{"compound": "orthorhombic BiSn2Pt2NiZr2Lu (310)", "space_group": "C2221, orthorhombic", "system": "no spin", "method": "r2SCAN", "surface energy γ [J m-2]": 1.7}